Calculated properties

With B3LYP-D4/C-PCM, we obtain for the aqueous cleavage of the Al-N bond of [Al(OH)3-NH2]⁻ (a cluster model of AlN in an alkali) by H2O2 (keeping its O-O bond) (3 extra explicit H2O, [etchant] = 1 M, incoming ligand coordinates to the metal first) (remark: this method missed its lab check; the metal has fewer neighbors than in many solids, so may react far more easily than its film; the metal may hold too few waters; ωB97M-V's barriers on metals are below measured ones) a Gibbs energy rise at 25 °C (between the two points that set ωB97M-V's barrier) of 31.6 kJ/mol.
Calculations on the breaking of the Ge-O bond in a cluster model of GeO<sub>2</sub>, Ge(OH)<sub>2</sub>F-OGe(OH)<sub>3</sub>, by aqueous H<sub>2</sub>O<sub>2</sub> along a pathway that preserves the latter's O-O bond (with 3 extra explicit water molecules and 1 M etchant, via an associative route) with B3LYP-D4/C-PCM (remark: this method missed its lab check) yield a Gibbs energy rise at 25 °C (between the two points that set ωB97M-V's barrier) of 27.1 kJ/mol.
With B3LYP-D4/C-PCM, we obtain for the aqueous-phase oxidation of SiH(GeH<sub>3</sub>)<sub>2</sub>-GeH<sub>3</sub> (a model cluster for SiGe) with H<sub>2</sub>O<sub>2</sub> at the Si-Ge bond (oxidation by a one-step mechanism, 1 mol dm⁻³ etchant, 3 explicit water molecules added) (remark: this method missed its lab check; ωB97M-V's barriers for Ge and SiGe are far above those from measured etch rates) a Gibbs energy rise at 25 °C (between the two points that set ωB97M-V's barrier) of 128.9 kJ/mol.
With B3LYP-D4/C-PCM, we obtain for the aqueous oxidation of the Ge-Ge bond of GeH(GeH3)(SiH3)-GeH3 (a cluster model of SiGe) by H2O2 (3 further explicit waters, etchant at 1 mol/L, one-step oxidation) (remark: this method missed its lab check; B3LYP-D4 and ωB97M-V disagree, so the saddle may be misplaced; ωB97M-V's barriers for Ge and SiGe are far above those from measured etch rates) a Gibbs energy rise at 25 °C (between the two points that set ωB97M-V's barrier) of 147.2 kJ/mol.
Calculations on the aqueous oxidation of the Si-Sn bond of SiF3-SnH3 (a cluster model of SiGeSn) by HO2⁻ (3 further explicit waters, etchant at 1 mol/L, multistep oxidation) with B3LYP-D4/C-PCM (remark: this method missed its lab check; B3LYP-D4 and ωB97M-V disagree, so the saddle may be misplaced) yield a Gibbs energy rise at 25 °C (between the two points that set ωB97M-V's barrier) of 13.1 kJ/mol.
Calculations on Si–Si bond cleavage by aqueous OH⁻ at the (100)-like Si(OH)<sub>2</sub>-Si edge site of the H-terminated Si10 cage cluster (with 3 extra explicit water molecules and 1 M etchant, via an associative route) with B3LYP-D4/C-PCM (remark: this method missed its lab check) yield a Gibbs energy rise at 25 °C (between the two points that set ωB97M-V's barrier) of 74.8 kJ/mol.
With B3LYP-D4/C-PCM, we obtain for the aqueous cleavage of the Si-O bond of Si(OH)2F-OSiH3 (a cluster model of SiO2) by H2F3⁻ (3 further explicit waters, etchant at 1 mol/L, associative path) (remark: this method missed its lab check) a Gibbs energy rise at 25 °C (between the two points that set ωB97M-V's barrier) of 40.0 kJ/mol.
With B3LYP-D4/C-PCM, we obtain for the breaking of the Ge-O bond in a cluster model of GeO<sub>2</sub>, GeCl<sub>2</sub>(OH)-OGeH<sub>3</sub>, by aqueous H<sub>2</sub>O<sub>2</sub> along a pathway that preserves the latter's O-O bond (with 3 extra explicit water molecules and 1 M etchant, via an associative route) (remark: this method missed its lab check) a Gibbs energy rise at 25 °C (between the two points that set ωB97M-V's barrier) of 55.1 kJ/mol.
With B3LYP-D4/C-PCM, we obtain for the aqueous cleavage of the Ge-Ge bond of Ge(SiH3)2(OH)-GeH3 (a cluster model of SiGe) by F⁻ (3 further explicit waters, etchant at 1 mol/L, direct path with no adduct) (remark: this method missed its lab check; ωB97M-V's barriers for Ge and SiGe are far above those from measured etch rates) a Gibbs energy rise at 25 °C (between the two points that set ωB97M-V's barrier) of 133.9 kJ/mol.
Calculations on HCl-mediated Al–O bond scission in the Al<sub>2</sub>O<sub>3</sub> model cluster AlF<sub>2</sub>(H<sub>2</sub>O)-OAl(OH)<sub>2</sub>(H<sub>2</sub>O) in water (via initial addition of the incoming ligand to the metal, 1 M etchant as a preformed complex, 3 added explicit waters) with B3LYP-D4/C-PCM (remark: this method missed its lab check; the metal has fewer neighbors than in many solids, so may react far more easily than its film; the metal may hold too few waters; ωB97M-V's barriers on metals are below measured ones; forms with a further bridge, which can be much lower, were left out) yield a Gibbs energy rise at 25 °C (between the two points that set ωB97M-V's barrier) of 49.0 kJ/mol.
Calculations on the aqueous cleavage of the Ge-Si bond of GeH-Si at a corner of a ten-atom cage cut from silicon and capped with H, as on a (111) face, with Si elsewhere (a cluster model of SiGe) by F⁻ (3 further explicit waters, etchant at 1 mol/L, direct path with no adduct) with B3LYP-D4/C-PCM (remark: this method missed its lab check; ωB97M-V's barriers for Ge and SiGe are far above those from measured etch rates) yield a Gibbs energy rise at 25 °C (between the two points that set ωB97M-V's barrier) of 179.0 kJ/mol.
Calculations on the aqueous hydrolysis of the germanium model compound Ge(GeH<sub>3</sub>)F<sub>2</sub>-GeH<sub>3</sub> at the Ge-Ge bond (model with 3 extra explicit waters, reacting directly in pure water without forming an adduct) with B3LYP-D4/C-PCM (remark: this method missed its lab check; ωB97M-V's barriers for Ge and SiGe are far above those from measured etch rates) yield a Gibbs energy rise at 25 °C (between the two points that set ωB97M-V's barrier) of 157.1 kJ/mol.
With B3LYP-D4/C-PCM, we obtain for the aqueous cleavage of the Ti-N bond of Ti(NH2)3-NHTi(NH2)3 (a cluster model of a nitrogen-rich nitride of Ti) by OH⁻ (extra explicit H2O: 3, etchant: 1 mol/L, reaction type: hydrolysis) (remark: this method missed its lab check; the metal has fewer neighbors than in many solids, so may react far more easily than its film; the metal may hold too few waters; ωB97M-V's barriers on metals are below measured ones; forms with a further bridge, which can be much lower, were left out) a Gibbs energy rise at 25 °C (between the two points that set ωB97M-V's barrier) of 34.8 kJ/mol.
With B3LYP-D4/C-PCM, we obtain for the aqueous Si(OH)<sub>3</sub>-OSi(OH)<sub>3</sub> + H<sub>2</sub>F<sub>3</sub>⁻ reaction (Si–O cleavage, SiO<sub>2</sub> cluster model) (with 3 extra explicit water molecules and 1 M etchant, via an associative route) (remark: this method missed its lab check) a Gibbs energy rise at 25 °C (between the two points that set ωB97M-V's barrier) of 57.4 kJ/mol.
Calculations on the rupture of the silicon-silicon bond in SiH(OSiH<sub>3</sub>)<sub>2</sub>-SiH<sub>3</sub> (a molecular model of native oxide on Si) on attack by the HF<sub>2</sub>⁻ ion in water (with 3 extra explicit water molecules and 1 M etchant, via an associative route) with B3LYP-D4/C-PCM (remark: this method missed its lab check; rough, as its top isn't a saddle) yield a Gibbs energy rise at 25 °C (between the two points that set ωB97M-V's barrier) of 52.8 kJ/mol.
Calculations on the aqueous cleavage of the Ga-N bond of [Ga(OH)3-NH2]⁻ (a cluster model of GaN in an alkali) by H2O2 (keeping its O-O bond) (3 extra explicit H2O, [etchant] = 1 M, incoming ligand coordinates to the metal first) with B3LYP-D4/C-PCM (remark: this method missed its lab check; the metal has fewer neighbors than in many solids, so may react far more easily than its film; the metal may hold too few waters; ωB97M-V's barriers on metals are below measured ones) yield a Gibbs energy rise at 25 °C (between the two points that set ωB97M-V's barrier) of 21.7 kJ/mol.
With B3LYP-D4/C-PCM, we obtain for HF-mediated Ge–Si bond scission in the SiGe model cluster GeF<sub>3</sub>-SiH<sub>3</sub> in water (with 3 extra explicit water molecules and 1 M etchant, via an associative route) (remark: this method missed its lab check; ωB97M-V's barriers for Ge and SiGe are far above those from measured etch rates) a Gibbs energy rise at 25 °C (between the two points that set ωB97M-V's barrier) of 203.0 kJ/mol.
With B3LYP-D4/C-PCM, we obtain for the aqueous cleavage of the Si-Si bond of Si(SiH3)(CH3)(OH)-SiH3 (a cluster model of silicon with carbon) by HF2⁻ (with 3 extra explicit water molecules and 1 M etchant, via an associative route) (remark: this method missed its lab check) a Gibbs energy rise at 25 °C (between the two points that set ωB97M-V's barrier) of 91.1 kJ/mol.
Calculations on the aqueous cleavage of the Si-H bond of SiH(SiH3)2-H (a cluster model of silicon) by HO2⁻ (keeping its O-O bond) (with 3 extra explicit water molecules and 1 M etchant, via an associative route) with B3LYP-D4/C-PCM (remark: this method missed its lab check) yield a Gibbs energy rise at 25 °C (between the two points that set ωB97M-V's barrier) of 83.1 kJ/mol.
With B3LYP-D4/C-PCM, we obtain for the aqueous cleavage of the Zn-O bond of Zn(OH)(H2O)2-OZn(OH)(H2O)2 (a cluster model of an oxide of In, Ga, Zn or Sn, such as IGZO or ITO) by oxalic acid (3 further explicit waters, etchant at 1 mol/L, a path on which the metal first binds the new group) (remark: this method missed its lab check; the metal has fewer neighbors than in many solids, so may react far more easily than its film; the metal may hold too few waters; ωB97M-V's barriers on metals are below measured ones; forms with a further bridge, which can be much lower, were left out) a Gibbs energy rise at 25 °C (between the two points that set ωB97M-V's barrier) of 23.5 kJ/mol.
With B3LYP-D4/C-PCM, we obtain for the aqueous cleavage of the Al-O bond of AlF2(H2O)-OAl(OH)2(H2O) (a cluster model of Al2O3) by HF with H3O⁺ (3 further explicit waters, etchant at 1 mol/L, its parts already together, a path on which the metal first binds the new group) (remark: this method missed its lab check; the metal has fewer neighbors than in many solids, so may react far more easily than its film; the metal may hold too few waters; ωB97M-V's barriers on metals are below measured ones; forms with a further bridge, which can be much lower, were left out) a Gibbs energy rise at 25 °C (between the two points that set ωB97M-V's barrier) of 27.7 kJ/mol.
Calculations on aqueous Ge-Si scission with F⁻ as the etching species (Ge(GeH<sub>3</sub>)<sub>2</sub>(OH)-SiH<sub>3</sub> cluster for SiGe) (1 M etchant, +3 explicit H2O, direct reaction, no adduct formed) with B3LYP-D4/C-PCM (remark: this method missed its lab check; ωB97M-V's barriers for Ge and SiGe are far above those from measured etch rates) yield a Gibbs energy rise at 25 °C (between the two points that set ωB97M-V's barrier) of 146.5 kJ/mol.
Calculations on the aqueous cleavage of the Si-O bond of Si(OSiH3)2F-OSiH3 (a cluster model of SiO2) by HF with H3O⁺ (3 further explicit waters, etchant at 1 mol/L, its parts already together, associative path) with B3LYP-D4/C-PCM (remark: this method missed its lab check) yield a Gibbs energy rise at 25 °C (between the two points that set ωB97M-V's barrier) of 72.9 kJ/mol.
Calculations on the aqueous cleavage of the Si-N bond of Si(NH2)3-NHBH2 (a cluster model of SiBN) by water (3 further explicit waters, in pure water, associative path) with B3LYP-D4/C-PCM (remark: this method missed its lab check; probably overstates the barrier, as another protonated group would leave first; ωB97M-V's Si-N barriers are far below those from measured etch rates) yield a Gibbs energy rise at 25 °C (between the two points that set ωB97M-V's barrier) of 103.1 kJ/mol.